First-principles data

[r2SCAN+rVV10] bare Ge(100), with buckled dimers (p(2×2)), reaction H2O → OH* + H* (dissociative adsorption), 1.28 nm² cell: transition-state interatomic distance of the H–Ge bond made in the reaction = 1.75 Å, transition-state interatomic distance of the O–Ge bond made in the reaction = 1.95 Å, d(H–O) at the TS (bond cleaved) = 1.43 Å, lower-bound estimate of the transition structure's imaginary frequency = 1146 1/cm